{"formula": "bare α-Al2O3(1-102)", "case": "Si atom (bonded to 3 C and Cl) of intact adsorbed SiMe3Cl, coverage 0.82 per nm²", "xc": "r2SCAN on r2SCAN+rVV10 geometries", "remark": "at best metastable, as a reacted form is lower", "Si Bader charge (ground state) [e]": 2.79, "final-state Bader charge of Si, including the core-hole charge [e]": 1.82, "ΔN_Bader of the adsorbate (core-hole state minus ground state, overestimates charge transfer)": 0.10}
{"formula": "bixbyite In2O3", "sg": "Ia-3", "case": "interstitial Ni, charge +2, 2 unpaired electrons", "xc": "DFT-PBEsol", "smallest eigenvalue of the on-site force-constant matrix of Ni [eV/Å²]": 9.7, "middle eigenvalue of the on-site force-constant matrix of Ni [eV/Å²]": 9.9, "Ni self-force constant along the stiffest principal axis [eV/Å²]": 9.9}
{"formula": "cubic TiN", "sg": "#225", "case": "cadmium diffusion via vacancies, on N's site, paired with a vacancy of N", "xc": "PBEsol on r2SCAN geometries", "remark": "not checked against measurements", "vacancy–solute binding energy, positive for attraction [eV]": 0.04}
{"formula": "Hf–O bond cleavage in Hf(OH)2F-OHf(OH)3 (a cluster model of HfO2) by H3PO4 in aqueous solution", "case": "3 further explicit waters, etchant at 1 mol/L, a path on which the metal first binds the new group", "xc": "r2SCAN-D4/SMD//B3LYP-D4", "remark": "this method missed its lab check; includes the metal's uptake of water; the metal may hold too few waters; forms with a further bridge, which can be much lower, were left out", "Gibbs free energy change at 25 °C from the separated reactants to transition state 1 (Hf-O bond-forming step) [kJ/mol]": -103.2, "relative free energy ΔG of IM1 at 25 °C (bond still intact, new ligand other than water at the metal centre, separated reactants taken as zero) [kJ/mol]": -155.1, "relative free energy of the second transition structure (H transfer) at 25 °C, with the sum of the isolated reactants set to zero [kJ/mol]": -142.6, "second-intermediate free energy referenced to the free reactants (bond not yet broken, entering group other than water bonded to the metal, 25 °C) [kJ/mol]": -148.7, "ΔG(separated reactants → Hf-O cleavage TS3) at 25 °C [kJ/mol]": -111.7}